1. gallium(III) nitride, 2D slab: PBEsol average two-dimensional elastic modulus E_2D 107.3 N/m
2. tin(IV) sulfide, 2D slab: MACE-MPA-0 (machine-learned potential) average two-dimensional elastic modulus E_2D 64.17 N/m
3. ordered Sn0.5Ge0.5Se2, 2D slab: PET-MAD-S 1.6 (machine-learned potential) average two-dimensional elastic modulus E_2D 51.70 N/m
4. InGaS2, sheet: revPBE average two-dimensional elastic modulus E_2D 57.63 N/m
5. boron nitride, 2D slab: PBE+D3(BJ) average two-dimensional elastic modulus E_2D 277.4 N/m
6. cadmium(II) bromide, 2D slab: PBEsol average two-dimensional elastic modulus E_2D 25.61 N/m
7. GeI2, sheet: PW91 average two-dimensional elastic modulus E_2D 23.06 N/m
8. MoSeTe, 2D slab: LDA average two-dimensional elastic modulus E_2D 101.2 N/m
9. Sb2Se2SnTe2, 2D slab: rVV10 average two-dimensional elastic modulus E_2D 73.57 N/m
10. ZrTiP2Cl2, sheet: CHGNet 0.3.0 (machine-learned potential) average two-dimensional elastic modulus E_2D 37.10 N/m
11. molybdenum(IV) telluride, 2D slab: PBE average two-dimensional elastic modulus E_2D 78.78 N/m
12. molybdenum(IV) sulfide, 2D slab: MACE-MPA-0 (machine-learned potential) average two-dimensional elastic modulus E_2D 75.61 N/m